First-principles data

[r2SCAN meta-GGA] NbCuZn (I4mm): ΔEf = -0.07 eV/atom
[r2SCAN+U] Cu2MnTi3(PO4)6 (P1): ΔEf = -2.50 eV/atom